Computed values

NiCd3S4 (Amm2) by PET-OMat-S (machine-learned potential) → shear modulus (Hill average) 16.27 GPa, Young's modulus (Hill average) 44.33 GPa, Poisson's ratio (Hill average) 0.362, longitudinal speed of sound in a polycrystal 4.036 km/s, transverse speed of sound in a polycrystal 1.877 km/s, elastic Debye temperature 219.5 K
CsCl-type AlPd by PBEsol → shear modulus (Hill average) 55.80 GPa, Young's modulus (Hill average) 151.0 GPa, elastic constant C11 207.9 GPa, elastic constant C12 152.3 GPa, elastic constant C44 88.63 GPa, Poisson's ratio (Hill average) 0.353
Tl9ScLu2 (P-3m1) by PET-MAD-S 1.6 (machine-learned potential) → shear modulus (Hill average) 11.17 GPa, Young's modulus (Hill average) 31.24 GPa, elastic constant C11 71.68 GPa, elastic constant C12 42.91 GPa, elastic constant C13 38.42 GPa, elastic constant C33 76.27 GPa
Hf3Zr4N7 (C2/m) by PET-MAD-S 1.6 (machine-learned potential) → shear modulus (Hill average) 132.4 GPa, Young's modulus (Hill average) 329.5 GPa, Poisson's ratio (Hill average) 0.245, longitudinal speed of sound in a polycrystal 6.283 km/s, transverse speed of sound in a polycrystal 3.653 km/s, elastic Debye temperature 528.0 K
BaSrRuTiO6 (P4/nmm) by MACE-MPA-0 (machine-learned potential) → shear modulus (Hill average) 77.69 GPa, Young's modulus (Hill average) 201.3 GPa, highest zone-centre vibration of the computed cell 733.1 cm⁻¹, energy relative to the F-43m order 21.21 meV/atom
ordered InAs0.5Sb0.5 (P3m1), at the lattice parameters of In2PSb by PBE → shear modulus (Hill average) 20.83 GPa, Young's modulus (Hill average) 55.28 GPa, elastic constant C11 82.53 GPa, elastic constant C12 42.51 GPa, elastic constant C13 32.09 GPa, elastic constant C33 100.2 GPa
SnPb3Se4 (Cmmm) by PBEsol → shear modulus (Hill average) 30.06 GPa, Young's modulus (Hill average) 76.10 GPa, Poisson's ratio (Hill average) 0.266, longitudinal speed of sound in a polycrystal 3.460 km/s, transverse speed of sound in a polycrystal 1.954 km/s, elastic Debye temperature 213.5 K
Ge (Im-3m), at 0.5 GPa by GFN1-xTB (tight binding) → shear modulus (Hill average) 3.18 GPa, Young's modulus (Hill average) 9.44 GPa, elastic constant C11 119.0 GPa, elastic constant C12 102.3 GPa, elastic constant C44 1.45 GPa; vs measured: Ge (Fd-3m) at ambient pressure: Young's modulus 133 GPa (polycrystal, 298 K); Ge (diamond, Fd-3m) at ambient pressure: shear modulus 56.6 GPa (isotropic polycrystal average)
titanium orthosilicate (F-43m) by PBEsol → shear modulus (Hill average) 25.66 GPa, Young's modulus (Hill average) 71.69 GPa, elastic constant C11 138.6 GPa, elastic constant C12 104.6 GPa, elastic constant C44 33.86 GPa
Sc2GaLaO6 (R3), at the lattice parameters of LaGaAl2O6 by MACE-MPA-0+D3(BJ) (machine-learned potential) → shear modulus (Hill average) 87.95 GPa, Young's modulus (Hill average) 240.0 GPa, elastic constant C11 455.5 GPa, elastic constant C12 275.9 GPa, elastic constant C13 221.2 GPa, elastic constant C33 350.4 GPa
MoWCa2O8 (C2) by PET-MAD-S 1.6+D3(BJ) (machine-learned potential) → shear modulus (Hill average) 33.23 GPa, Young's modulus (Hill average) 87.33 GPa, Poisson's ratio (Hill average) 0.314, longitudinal speed of sound in a polycrystal 4.940 km/s, transverse speed of sound in a polycrystal 2.572 km/s, elastic Debye temperature 360.4 K
Mn2KAs2 (I4/mmm) by MACE-MPA-0 (machine-learned potential) (remark: not the ground state) → shear modulus (Hill average) 21.59 GPa, Young's modulus (Hill average) 52.73 GPa, elastic constant C11 56.81 GPa, elastic constant C12 23.07 GPa, elastic constant C13 17.95 GPa, elastic constant C33 52.57 GPa
ordered Mg0.5Zn0.5O (R-3m) by rigid-ion Morse (force field) → shear modulus (Hill average) 106.8 GPa, Young's modulus (Hill average) 267.1 GPa, energy relative to the Cm structure -95.27 meV/atom, Poisson's ratio (Hill average) 0.251, longitudinal speed of sound in a polycrystal 7.685 km/s, transverse speed of sound in a polycrystal 4.430 km/s
cubic Cu2Se (Fm-3m) by r2SCAN → shear modulus (Hill average) 5.15 GPa, Young's modulus (Hill average) 15.16 GPa, elastic constant C11 97.66 GPa, elastic constant C12 90.56 GPa, elastic constant C44 6.60 GPa, Poisson's ratio (Hill average) 0.473
NbTaHf2N4 (P3m1), P3m1-type order, 10% pairs of dissimilar atoms by PET-MAD-S 1.6 (machine-learned potential) → shear modulus (Hill average) 181.3 GPa, Young's modulus (Hill average) 436.3 GPa, elastic constant C11 493.5 GPa, elastic constant C12 146.3 GPa, elastic constant C13 94.19 GPa, elastic constant C33 548.1 GPa
ordered Sn0.5Si0.5O2 (P21) by SevenNet-l3i5+D3(BJ) (machine-learned potential) → shear modulus (Hill average) 22.52 GPa, Young's modulus (Hill average) 53.17 GPa, Poisson's ratio (Hill average) 0.181, longitudinal speed of sound in a polycrystal 3.764 km/s, transverse speed of sound in a polycrystal 2.350 km/s, elastic Debye temperature 317.5 K
rock-salt LaN (Fm-3m) by MACE-MPA-0 (machine-learned potential) → shear modulus (Hill average) 61.67 GPa, Young's modulus (Hill average) 158.7 GPa, elastic constant C11 194.1 GPa, elastic constant C12 88.96 GPa, elastic constant C44 68.64 GPa, Poisson's ratio (Hill average) 0.287
Hf4AuMgAl6 (C2/m) by MACE-MPA-0 (machine-learned potential) → shear modulus (Hill average) 82.24 GPa, Young's modulus (Hill average) 204.9 GPa, Poisson's ratio (Hill average) 0.246, longitudinal speed of sound in a polycrystal 5.358 km/s, transverse speed of sound in a polycrystal 3.111 km/s, elastic Debye temperature 393.1 K
hcp Pd (P63/mmc) by PET-MAD-S 1.6 (machine-learned potential) → shear modulus (Hill average) 38.45 GPa, Young's modulus (Hill average) 107.2 GPa, elastic constant C11 225.9 GPa, elastic constant C12 162.9 GPa, elastic constant C13 122.8 GPa, elastic constant C33 253.0 GPa; vs measured: Pd (Fm-3m): shear modulus 43 GPa (polycrystal, 298 K, coarse-grained, ultrasonic), Young's modulus 117 GPa (99.5% purity)
NbW2CN2 (P3m1) by PET-OMat-S (machine-learned potential) → shear modulus (Hill average) 196.7 GPa, Young's modulus (Hill average) 494.6 GPa, elastic constant C11 616.3 GPa, elastic constant C12 198.9 GPa, elastic constant C13 180.7 GPa, elastic constant C33 710.1 GPa
Al2GaBN4 (Ama2) by PET-OMat-S (machine-learned potential) → shear modulus (Hill average) 146.7 GPa, Young's modulus (Hill average) 358.8 GPa, highest zone-centre vibration of the computed cell 840.0 cm⁻¹, energy relative to the I-4 order 3.263 meV/atom
LiFeS2O8 (C2/m) by SevenNet-l3i5 (machine-learned potential) → shear modulus (Hill average) 22.80 GPa, Young's modulus (Hill average) 54.54 GPa
EuZnAlP2 (P2/m) by SevenNet-l3i5 (machine-learned potential) (remark: doubtful: it relaxed to a cell whose proportions differ from the given one's by over 8%) → shear modulus (Hill average) 23.98 GPa, Young's modulus (Hill average) 63.39 GPa, highest zone-centre vibration of the computed cell 295.2 cm⁻¹, energy relative to the P21/m order -2.353 meV/atom
ordered Hf0.5Ti0.5C (Pmmn) by PET-OMAD-S (machine-learned potential) → shear modulus (Hill average) 164.0 GPa, Young's modulus (Hill average) 401.8 GPa
ScAuSe2 (P3m1) by PET-MAD-S 1.6 (machine-learned potential) → shear modulus (Hill average) 11.22 GPa, Young's modulus (Hill average) 29.86 GPa, elastic constant C11 79.65 GPa, elastic constant C12 56.61 GPa, elastic constant C13 9.76 GPa, elastic constant C33 24.36 GPa
PbSrSn2O6 (Fm-3m) by MACE-MPA-0 (machine-learned potential) → shear modulus (Hill average) 78.87 GPa, Young's modulus (Hill average) 197.6 GPa, elastic constant C11 250.7 GPa, elastic constant C12 74.56 GPa, elastic constant C44 73.29 GPa, Poisson's ratio (Hill average) 0.253
Zn5HgSe3Te3 (P3m1) by PBEsol (remark: doubtful) → shear modulus (Hill average) 19.38 GPa, Young's modulus (Hill average) 51.84 GPa, elastic constant C11 75.99 GPa, elastic constant C12 44.82 GPa, elastic constant C13 33.07 GPa, elastic constant C33 106.1 GPa
indium monophosphide (P63/mmc) by PET-OMat-S (machine-learned potential) → shear modulus (Hill average) 15.25 GPa, Young's modulus (Hill average) 42.67 GPa, energy relative to the wurtzite structure 302.4 meV/atom; vs measured: InP (F-43m): shear modulus 33 GPa; InP (zincblende, F-43m): Young's modulus 93.8 GPa (isotropic polycrystal average)
ZrSiC2 (P3m1) by PET-OMAD-S (machine-learned potential) → shear modulus (Hill average) 52.73 GPa, Young's modulus (Hill average) 142.7 GPa, elastic constant C11 279.8 GPa, elastic constant C12 91.38 GPa, elastic constant C13 96.92 GPa, elastic constant C33 332.4 GPa
ordered In0.5Al0.5Te (R-3m) by PET-MAD-S 1.6 (machine-learned potential) → shear modulus (Hill average) 21.68 GPa, Young's modulus (Hill average) 55.09 GPa, elastic constant C11 76.92 GPa, elastic constant C12 28.21 GPa, elastic constant C13 27.08 GPa, elastic constant C33 49.51 GPa
In6ZrBa (P4/mmm) by PET-MAD-S 1.6 (machine-learned potential) → shear modulus (Hill average) 24.66 GPa, Young's modulus (Hill average) 63.30 GPa, elastic constant C11 69.56 GPa, elastic constant C12 39.51 GPa, elastic constant C13 34.07 GPa, elastic constant C33 84.81 GPa
K2AgInCl6 (Fm-3m) by PET-OMAD-S (machine-learned potential) → shear modulus (Hill average) 9.57 GPa, Young's modulus (Hill average) 26.10 GPa, elastic constant C11 52.89 GPa, elastic constant C12 21.22 GPa, elastic constant C44 6.75 GPa, Poisson's ratio (Hill average) 0.363